Computed values

* Os2RuZn3F18 in P3: SevenNet-0 (machine-learned potential) formation enthalpy -1.83 eV/atom
* Mg3Ba (110) in Fm-3m, film thickness 5.5 Å: LDA E_vac − EF 2.71 eV
* NbZr3HfN5 in I4mm, neutral Hf_Zr center (site 3 of 3), supercell of 50 atoms: r²SCAN (remark: doubtful: the cells may differ in a second way, such as a distortion that only some of them made, so their differences needn't come from the stated change) density of electronic states g(E) within roughly 0.4 eV on either side of the Fermi level 0.289 states/eV per atom
* ZrLa2CaO6 (10-10) in R-3, film thickness 6.9 Å: r²SCAN+D3(BJ)-ATM E_vac − E_VBM 5.31 eV
* ordered Pb4SnS2.5Se2.5 in P-1, In_Sn center, substitution level 1/4: HSE06 (remark: doubtful: it includes the strain energy of another functional's geometry) ΔE_sub 0.26 eV
* Cd2Zn3S5 in Cm: LDA calculated band gap Eg 1.40 eV
* ordered TaWS1.5Se2.5 in P3m1, neutral S_W center (site 2 of 2), 36-atom supercell, referenced to the pure elements: r²SCAN (remark: doubtful: it includes the strain energy of another functional's geometry) formation enthalpy 4.87 eV
* PuBr3-type NdBr3, 2D slab, 1-layer: r²SCAN+D3(BJ) electron affinity 6.05 eV
* RhLiNa2H6 in Fm-3m, neutral Vac_Na center, 40-atom supercell, referenced to the pure elements: vdW-DF2 (remark: doubtful: it includes the strain energy of another functional's geometry) formation enthalpy 3.70 eV
* Ni3Pt2RuCo in Imm2: PBEsol density of electronic states g(E) within roughly 0.4 eV on either side of the Fermi level 1.423 states/eV per atom, spin polarization P close to the Fermi level -32.02 %, max. atomic spin moment ms 1.793 μB, alloy formation enthalpy from the Imm2 parent compounds CoPt3Ni3 and CoRu3Ni3 6.317 meV/atom
* BaSb in P-62m, K_Ba center (site 2 of 2), substitution level 1/18: HSE06 (remark: doubtful: it includes the strain energy of another functional's geometry) ΔE_sub 2.14 eV
* Cu5Pd6V (010) in Cmmm, film thickness 17.5 Å: optPBE-vdW density of electronic states g(E) within roughly 0.2 eV on either side of the Fermi level 0.588 states/eV per atom